Calculated properties

Formula	Symmetry	Case	Functional	Remark	Result
LiLa2NbO6	P21/c	+0.5% biaxial strain in the (001) plane	DFT-r2SCAN	-	volume 13 Å³/atom
RuCd$_{2}$	P4/mmm, #123	constrained to the RuIn$_{2}$ lattice	DFT-PBEsol	without LO-TO splitting	highest zone-center phonon frequency 234 cm-1
Ca$_{2}$AlNbO$_{6}$	I4/m, #87	-	DFT-HSE06	-	calculated band gap 5.0 eV
NaIn$_{2}$ClBr$_{2}$	I4/mmm, #139	-	GW (G0W0@r2SCAN)	-	calculated smallest direct gap 3.061 eV